Task: estimate the r²SCAN+rVV10 result for neutral B in an interstitial position in Ru2Co3Ni in No. 6 (36 atoms per supercell, pure elements as reference) (remark: doubtful: it includes the strain energy of another functional's geometry).
Answer: E_form 0.55 eV